rMS-RPBEl gives a neutral Ag-on-Ni antisite in AgNi2GaF8 (space group Cmmm) (24-atom cell) a total spin magnetic moment of the cell of 4.999 Bohr magnetons and a largest on-site spin moment of 1.756 Bohr magnetons.
r²SCAN gives Ni substituting for Fe in Ba3CaFe2O9 (space group P-3m1) (1 in 6) a total spin magnetic moment of the cell of 4 Bohr magnetons and a largest on-site spin moment of 2.401 Bohr magnetons.
optB86b-vdW predicts that nickel replacing rhodium (Ni(Rh)) in a sheet of RhSbS₃ (1 out of 8) (remark: doubtful: the moment doesn't fit the electron count, so bands are partly filled on this k-mesh) has a total spin magnetic moment of the cell of 1.5 Bohr magnetons and a largest on-site spin moment of 1.016 Bohr magnetons.
PBEsol predicts that tin replacing gallium (Sn(Ga)) in CuGaBr₄ (space group I-4) (20% Sn doping) has a total spin magnetic moment of the cell of 1 Bohr magnetons and a largest on-site spin moment of 0.142 Bohr magnetons.
ωB97X gives tellurium replacing iodine (Te(I)) in PtBr₂I₂ (space group Cmmm) (1 out of 10) a total spin magnetic moment of the cell of 1 Bohr magnetons and a largest on-site spin moment of 0.678 Bohr magnetons.
r²SCAN gives iridium replacing nickel (Ir(Ni)) in hexagonal perovskite barium nickel trioxide (1 out of 6) a total spin magnetic moment of the cell of 1.003 Bohr magnetons and a largest on-site spin moment of 0.714 Bohr magnetons.
PBEsol gives As substituting for Se in HgGa2S2Se2 (space group C2) (10% As) a total spin magnetic moment of the cell of 1 Bohr magnetons and a largest on-site spin moment of 0.333 Bohr magnetons.
r²SCAN predicts that barium replacing lanthanum (Ba(La)) in LaSbO₄ (lanthanum orthoantimonate) (space group C2/c) (1 out of 8) has a total spin magnetic moment of the cell of 1 Bohr magnetons and a largest on-site spin moment of 0.287 Bohr magnetons.
optB88-vdW gives a neutral Ir vacancy (site 1 of 3) in K3Ir2O6 (space group R-3) (44-atom cell) a total spin magnetic moment of the cell of 3 Bohr magnetons.
PBEsol predicts that vanadium replacing silicon in monoclinic Cu₂SiS₃ (12.5% V doping) has a total spin magnetic moment of the cell of 1 Bohr magnetons and a largest on-site spin moment of 0.957 Bohr magnetons.
LDA predicts that tin replacing magnesium (Sn(Mg)) in Mg₂C (magnesium methanide) (space group Fm-3m) (1 out of 32) (remark: doubtful) has a total spin magnetic moment of the cell of 0.458 Bohr magnetons and a largest on-site spin moment of 0.009 Bohr magnetons.
PBEsol predicts that ruthenium replacing aluminum (Ru(Al)) in rhombohedral perovskite lanthanum aluminum oxide (1 out of 8) has a total spin magnetic moment of the cell of 1 Bohr magnetons and a largest on-site spin moment of 0.609 Bohr magnetons.
LDA gives O substituting for F (site 2 of 6) in a sheet of ZnBi2F12 (8.33% O) a total spin magnetic moment of the cell of 1 Bohr magnetons.
HLE17 gives magnesium replacing indium (Mg(In)) in cubic spinel cadmium indium oxide (6.25% Mg doping) a total spin magnetic moment of the cell of 1 Bohr magnetons and a largest on-site spin moment of 0.091 Bohr magnetons.
r2SCAN+D3(BJ) gives zinc replacing aluminum (Zn(Al)) in CsAlF₄ (caesium tetrafluoroaluminate) (space group P-62m) (1 out of 6) a total spin magnetic moment of the cell of 1 Bohr magnetons and a largest on-site spin moment of 0.276 Bohr magnetons.
r²SCAN gives bromine replacing oxygen (Br(O)) (next to 1 Ge and 2 Si) in GeSiO₄ (space group Cmmm) (1 out of 16) a total spin magnetic moment of the cell of 1 Bohr magnetons and a largest on-site spin moment of 0.257 Bohr magnetons.